| formula | case | method | remark | log10 of the site-normalized net reaction rate in s⁻¹ at 150 °C, with competing channels neglected | log10 of the site-normalized net reaction rate in s⁻¹ at 250 °C, with competing channels neglected | log10 of the site-normalized net reaction rate in s⁻¹ at 350 °C, with competing channels neglected |
|---|---|---|---|---|---|---|
| amorphous SiO2 with 4.1 OH/nm² | reaction Mo(CO)6 → Mo(CO)5* + CO at a full inhibitor layer of methanesulfonic acid (bound by MeSO3H + OH* → CH3SO3* + H2O; 3.4 per nm²), less one molecule per cell,, surface cell area 1.45 nm², p = 10 Pa | transition-state theory on optB88-vdW//r2SCAN+rVV10 | not checked against measurements; one patch of a glass that a learned potential made; the slab has a lower form; with estimated vibrations | -5.3 | -3.9 | -3.1 |